Computed values

amorphous ZrSiO4 network, reaction Zr-O + H2O → Zr-OH + H-O of one molecule with one Zr-O bond, attack on the Zr of an ZrO5 unit at one 2.07 Å bond chosen for a low saddle point, leaving O shared by 3 Zr at 99° and 155° to that bond
functional: PBE0-D3(BJ) on r2SCAN+rVV10 geometries
remark: a learned potential made the glass; the attacked bond doesn't fully break
calculated Γ-point band gap of the cell at the transition state: 6.25 eV
calculated E_g (supercell, Γ, product state): 6.17 eV